First-principles data

Task: estimate the r2SCAN+rVV10 result for C8H16Cl2O2Pt [C2/c].
Answer: average atomic basin volume of platinum from Bader analysis 22.1 Å^3, average atomic basin volume of hydrogen from Bader analysis 6.5 Å^3, average atomic basin volume of carbon from Bader analysis 9.1 Å^3, average atomic basin volume of oxygen from Bader analysis 13.8 Å^3 and average atomic basin volume of chlorine from Bader analysis 31.4 Å^3